DFT results

| crystal | space group | theory | r2SCAN gap with the coupling [eV] |
|---|---|---|---|
| NbBiF₁₀ | No. 2 | r2SCAN + spin-orbit coupling | 3.54 |
| HfHg₃Se₂Cl₆ | No. 164 | r2SCAN + spin-orbit coupling | 3.32 |